DFT results

Formula  Symmetry  Case  Method  Remark  Result
YSi3  Pm-3m, no. 221  at 10 GPa  PBEsol  without LO-TO splitting  highest optical phonon frequency at Γ 346 cm^-1
TiHf2Mg  Pmm2, no. 25  -  PBE  doubtful: it includes the strain energy of another functional's geometry  formation energy per atom 0.16 eV/atom